Crystal, Symmetry, System, Method, Remark, Principal ²⁷Al hyperfine coupling of smallest magnitude [MHz], Principal ²⁷Al hyperfine coupling of second-largest magnitude [MHz], Largest-magnitude principal value of the ²⁷Al hyperfine tensor [MHz]
wurtzite aluminum nitride, -, "Os dopant on an Al site, charge -2, spin 3/2, about C3v symmetry, nucleus: Al with 4 N at 1.87 to 1.90 Å, 5.22 Å from the atom with the most spin, mean of 6 alike", DFT-HSE06, the isotropic part lacks core polarization, 2.78, 2.84, 3.65
α-Al2O3, R-3c, "Ge on Al's site next to Zn on Al's site, charge -1, spin 1/2, about C3 symmetry, nucleus: Al with 6 O at 1.83 to 1.99 Å, 2.82 Å from the atom with the most spin, mean of 3 alike", DFT-HSE06, this charge is never the stable one; the isotropic part lacks core polarization, -3.20, -4.54, -4.81